Calculations on La2NiO6Sn (P21/c) with r²SCAN+U yield an EFG Vzz (La) of -12.4 ×10²¹ V/m², an asymmetry parameter of the electric field gradient at La of 0.22, a magnitude of CQ(La) of 61.9 MHz, a max. NQR freq. (La) of 13.2 MHz, an EFG Vzz (Ni) of -0.173 ×10²¹ V/m² and an asymmetry parameter of the electric field gradient at Ni of 0.66. Calculations on ordered ScSBr0.5Cl0.5 (Pmm2) with r²SCAN+rVV10 yield an EFG Vzz (Br) of -10.9 ×10²¹ V/m², an asymmetry parameter of the electric field gradient at Br of 0.05, a magnitude of CQ(Br) of 81.4 MHz, a max. NQR freq. (Br) of 40.7 MHz, an EFG Vzz (Cl) of -4.90 ×10²¹ V/m² and an asymmetry parameter of the electric field gradient at Cl of 0.60. Calculations on AmCrO6Sr2 (P21/c) with r²SCAN+U yield an EFG Vzz (Sr) of -4.47 ×10²¹ V/m², an asymmetry parameter of the electric field gradient at Sr of 0.56, a magnitude of CQ(Sr) of 33.0 MHz, a max. NQR freq. (Sr) of 5.35 MHz, an EFG Vzz (Cr) of -0.58 ×10²¹ V/m² and an asymmetry parameter of the electric field gradient at Cr of 0.49. With r2SCAN meta-GGA, we obtain for InRhSnSr (R3m) an EFG Vzz (Sr) of -5.47 ×10²¹ V/m², an asymmetry parameter of the electric field gradient at Sr of 0.00, a magnitude of CQ(Sr) of 40.4 MHz, a max. NQR freq. (Sr) of 6.73 MHz, an EFG Vzz (Rh) of 6.85 ×10²¹ V/m² and an asymmetry parameter of the electric field gradient at Rh of 0.00. With r²SCAN+rVV10, we obtain for Br2CeCl4K2 (C2/m) an EFG Vzz (Br) of 6.06 ×10²¹ V/m², an asymmetry parameter of the electric field gradient at Br of 0.27, a magnitude of CQ(Br) of 45.2 MHz, a max. NQR freq. (Br) of 22.9 MHz, an EFG Vzz (Cl) of 2.20 ×10²¹ V/m² and an asymmetry parameter of the electric field gradient at Cl of 0.31. With r²SCAN+rVV10, we obtain for ordered Rb0.5Li0.5SrI3 (R3) an EFG Vzz (Rb) of 1.77 ×10²¹ V/m², an asymmetry parameter of the electric field gradient at Rb of 0.00, a magnitude of CQ(Rb) of 5.71 MHz, a max. NQR freq. (Rb) of 2.85 MHz and an EFG Vzz (Li) of 0.00 ×10²¹ V/m². With r2SCAN meta-GGA, we obtain for PdAu4Sn (C2/m) an EFG Vzz (Pd) of 5.70 ×10²¹ V/m², an asymmetry parameter of the electric field gradient at Pd of 0.24, a magnitude of CQ(Pd) of 91.0 MHz, a max. NQR freq. (Pd) of 27.0 MHz, an EFG Vzz (Sn) of -11.7 ×10²¹ V/m² and an asymmetry parameter of the electric field gradient at Sn of 0.41. Calculations on Ba2Au3ZnSb4 (P-4m2) with r²SCAN+rVV10 yield an EFG Vzz (Ba) of -2.35 ×10²¹ V/m², an asymmetry parameter of the electric field gradient at Ba of 0.78, a magnitude of CQ(Ba) of 13.4 MHz, a max. NQR freq. (Ba) of 7.36 MHz, an EFG Vzz (Zn) of -1.31 ×10²¹ V/m² and an asymmetry parameter of the electric field gradient at Zn of 0.00. With r²SCAN+U+rVV10, we obtain for Cl6LiMoTl (C2) an EFG Vzz (Li) of 0.035 ×10²¹ V/m², an asymmetry parameter of the electric field gradient at Li of 0.20, a magnitude of CQ(Li) of 0.034 MHz, a max. NQR freq. (Li) of 0.017 MHz, an EFG Vzz (Tl) of -4.86 ×10²¹ V/m² and an asymmetry parameter of the electric field gradient at Tl of 0.60. Calculations on ClGaSe (Pmn21) with r²SCAN+rVV10 yield an EFG Vzz (Cl) of 19.1 ×10²¹ V/m², an asymmetry parameter of the electric field gradient at Cl of 0.02, a magnitude of CQ(Cl) of 37.7 MHz and a max. NQR freq. (Cl) of 18.9 MHz. Calculations on C16H12BrNO3 (P-1) with r²SCAN+rVV10 yield an EFG Vzz (N) of -6.05 ×10²¹ V/m², an asymmetry parameter of the electric field gradient at N of 0.30, a magnitude of CQ(N) of 2.99 MHz, a max. NQR freq. (N) of 2.47 MHz, an EFG Vzz (Br) of 73.1 ×10²¹ V/m² and an asymmetry parameter of the electric field gradient at Br of 0.12. Calculations on FeHLiO7P2 (P-1) with r²SCAN+U yield an EFG Vzz (Li) of -0.13 ×10²¹ V/m², an asymmetry parameter of the electric field gradient at Li of 0.26, a magnitude of CQ(Li) of 0.126 MHz, a max. NQR freq. (Li) of 0.064 MHz, an EFG Vzz (Fe) of 15.0 ×10²¹ V/m² and an asymmetry parameter of the electric field gradient at Fe of 0.33. Calculations on C8H9BCuF6N4 (P4/nbm) with r²SCAN+rVV10 yield an EFG Vzz (Cu) of -15.7 ×10²¹ V/m², an asymmetry parameter of the electric field gradient at Cu of 0.00, a magnitude of CQ(Cu) of 83.6 MHz, a max. NQR freq. (Cu) of 41.8 MHz, an EFG Vzz (B) of 0.022 ×10²¹ V/m² and an asymmetry parameter of the electric field gradient at B of 0.00. With r²SCAN+U, we obtain for RaNi3V2O8(OH)2 (R-3m) an EFG Vzz (Ra) of -40.2 ×10²¹ V/m², an asymmetry parameter of the electric field gradient at Ra of 0.00, an EFG Vzz (Ni) of -8.39 ×10²¹ V/m², an asymmetry parameter of the electric field gradient at Ni of 0.10, a magnitude of CQ(Ni) of 32.9 MHz and a max. NQR freq. (Ni) of 16.5 MHz. With r2SCAN meta-GGA, we obtain for TiNbMn2 (P4/mmm) an EFG Vzz (Ti) of -0.29 ×10²¹ V/m², an asymmetry parameter of the electric field gradient at Ti of 0.00, a magnitude of CQ(Ti) of 1.71 MHz, a max. NQR freq. (Ti) of 0.367 MHz, an EFG Vzz (Nb) of 0.29 ×10²¹ V/m² and an asymmetry parameter of the electric field gradient at Nb of 0.00. With r2SCAN meta-GGA, we obtain for NaNp2PdSe4 (Cmcm) an EFG Vzz (Na) of 0.24 ×10²¹ V/m², an asymmetry parameter of the electric field gradient at Na of 0.77, a magnitude of CQ(Na) of 0.599 MHz and a max. NQR freq. (Na) of 0.328 MHz. Calculations on Ba2CeN4Th (P2/m) with r2SCAN meta-GGA yield an EFG Vzz (Th) of 43.7 ×10²¹ V/m², an asymmetry parameter of the electric field gradient at Th of 0.07, a magnitude of CQ(Th) of 3283 MHz and a max. NQR freq. (Th) of 984 MHz. With r2SCAN meta-GGA, we obtain for CrNbP (Pnma) an EFG Vzz (Nb) of -3.29 ×10²¹ V/m², an asymmetry parameter of the electric field gradient at Nb of 0.61, a magnitude of CQ(Nb) of 25.5 MHz, a max. NQR freq. (Nb) of 4.11 MHz, an EFG Vzz (Cr) of 1.70 ×10²¹ V/m² and an asymmetry parameter of the electric field gradient at Cr of 0.17. With r2SCAN meta-GGA, we obtain for La2IrAgZn4 (Amm2) an EFG Vzz (Ag) of 12.8 ×10²¹ V/m² and an asymmetry parameter of the electric field gradient at Ag of 0.14. With r2SCAN meta-GGA, we obtain for melilite-type Ca2Ge2MgO7 an EFG Vzz (Ca) of -3.34 ×10²¹ V/m², an asymmetry parameter of the electric field gradient at Ca of 0.42, a magnitude of CQ(Ca) of 3.29 MHz, a max. NQR freq. (Ca) of 0.693 MHz, an EFG Vzz (Mg) of -0.065 ×10²¹ V/m² and an asymmetry parameter of the electric field gradient at Mg of 0.00. With r2SCAN meta-GGA, we obtain for CaGaAl (P63mc) an EFG Vzz (Ca) of 0.10 ×10²¹ V/m², an asymmetry parameter of the electric field gradient at Ca of 0.00, a magnitude of CQ(Ca) of 0.100 MHz, a max. NQR freq. (Ca) of 0.021 MHz, an EFG Vzz (Ga) of 4.05 ×10²¹ V/m² and an asymmetry parameter of the electric field gradient at Ga of 0.00. Calculations on Cu3PtSn4Sr2 (P-4m2) with r2SCAN meta-GGA yield an EFG Vzz (Sr) of -0.86 ×10²¹ V/m², an asymmetry parameter of the electric field gradient at Sr of 0.58, a magnitude of CQ(Sr) of 6.35 MHz and a max. NQR freq. (Sr) of 1.03 MHz. Calculations on ScNbRu2 (P4/mmm) with r2SCAN meta-GGA yield an EFG Vzz (Sc) of -0.12 ×10²¹ V/m², an asymmetry parameter of the electric field gradient at Sc of 0.00, a magnitude of CQ(Sc) of 0.614 MHz, a max. NQR freq. (Sc) of 0.132 MHz, an EFG Vzz (Nb) of 0.25 ×10²¹ V/m² and an asymmetry parameter of the electric field gradient at Nb of 0.00. Calculations on CoMgSi2 (Cmcm) with r2SCAN meta-GGA yield an EFG Vzz (Mg) of -2.39 ×10²¹ V/m², an asymmetry parameter of the electric field gradient at Mg of 0.94, a magnitude of CQ(Mg) of 11.5 MHz, a max. NQR freq. (Mg) of 3.07 MHz, an EFG Vzz (Co) of 1.51 ×10²¹ V/m² and an asymmetry parameter of the electric field gradient at Co of 0.67. Calculations on Ta2SeS2 (P21/m) with r2SCAN meta-GGA yield an EFG Vzz (Se) of 1.93 ×10²¹ V/m² and an asymmetry parameter of the electric field gradient at Se of 0.70. With r2SCAN meta-GGA, we obtain for AlPd2Y2 (Immm) an EFG Vzz (Y) of 4.27 ×10²¹ V/m², an asymmetry parameter of the electric field gradient at Y of 0.58, an EFG Vzz (Pd) of 14.0 ×10²¹ V/m², an asymmetry parameter of the electric field gradient at Pd of 0.31, a magnitude of CQ(Pd) of 223 MHz and a max. NQR freq. (Pd) of 65.7 MHz. Calculations on CrNaS4Ti (Cm) with r2SCAN meta-GGA yield an EFG Vzz (Na) of -0.71 ×10²¹ V/m², an asymmetry parameter of the electric field gradient at Na of 0.37, a magnitude of CQ(Na) of 1.79 MHz, a max. NQR freq. (Na) of 0.913 MHz, an EFG Vzz (Cr) of 1.34 ×10²¹ V/m² and an asymmetry parameter of the electric field gradient at Cr of 0.82. Calculations on Eu3O7Sc2 (Cmc21) with r2SCAN meta-GGA yield an EFG Vzz (Sc) of 1.19 ×10²¹ V/m², an asymmetry parameter of the electric field gradient at Sc of 0.76, a magnitude of CQ(Sc) of 6.34 MHz and a max. NQR freq. (Sc) of 1.28 MHz. Calculations on Ge3PdTe4 (Imm2) with r²SCAN+rVV10 yield an EFG Vzz (Pd) of -0.98 ×10²¹ V/m², an asymmetry parameter of the electric field gradient at Pd of 0.48, a magnitude of CQ(Pd) of 15.7 MHz and a max. NQR freq. (Pd) of 4.51 MHz. Calculations on AlSnO(BO3) (Pnma) with r2SCAN meta-GGA yield an EFG Vzz (B) of 2.54 ×10²¹ V/m², an asymmetry parameter of the electric field gradient at B of 0.14, a magnitude of CQ(B) of 2.50 MHz and a max. NQR freq. (B) of 1.25 MHz. Calculations on Sc6CuP2 (P-62m) with r2SCAN meta-GGA yield an EFG Vzz (Cu) of 2.77 ×10²¹ V/m², an asymmetry parameter of the electric field gradient at Cu of 0.00, a magnitude of CQ(Cu) of 14.7 MHz, a max. NQR freq. (Cu) of 7.36 MHz, an EFG Vzz (P) of 0.32 ×10²¹ V/m² and an asymmetry parameter of the electric field gradient at P of 0.00. Calculations on O12P3Th2Tl (C2/c) with r2SCAN meta-GGA yield an EFG Vzz (Tl) of 10.5 ×10²¹ V/m², an asymmetry parameter of the electric field gradient at Tl of 0.16, an EFG Vzz (Th) of -24.8 ×10²¹ V/m², an asymmetry parameter of the electric field gradient at Th of 0.63, a magnitude of CQ(Th) of 1862 MHz and a max. NQR freq. (Th) of 524 MHz.